Simulation summary

Q: What does DFT (r2SCAN) give for interstitial hydrogen impurity at the interface between Au(001) and InP(001) (incorporated dose: 1.43x10^14 at/cm2) (remark: an idealized interface; this method failed its lab check on Si and Ge)?
A: The impurity segregation energy (interface minus bulk InP) is -1.39 eV, the segregation energy relative to bulk gold is -0.62 eV, the energy to move the impurity from the InP interior to the gold interior is -0.77 eV and the ΔΦ$_{Bn}$ (doped − undoped) is -0.06 eV.